Compound; Case; Theory; Result
antipolar orthorhombic Pbca HfO2; lattice-matched to the polar phase's (101) plane under +3% biaxial strain, in its own preferred orientation by energy; r2SCAN+rVV10; "average Bader charge of Hf 2.73 e; average Bader charge of O -1.37 e"
O-deficient, Al-doped monoclinic Hf0.5Zr0.5O2 (P21/c), 12.5% of cation sites holding Al and 3.12% of O sites empty for charge neutrality; Hf14Zr14Al4O62 SQS supercell, one configuration, matched to the polar phase's (111) plane at +2% biaxial strain, own lowest-energy orientation; r2SCAN+rVV10; average Bader charge of Hf 2.71 e